compound & space group & functional & m$_{e}$* [m0] \\
\hline
Ge$_{9}$C & #82 & DFT (r2SCAN) & 0.04 \\
NaAlTe$_{2}$ & #122 & DFT (PBEsol) & 0.19 \\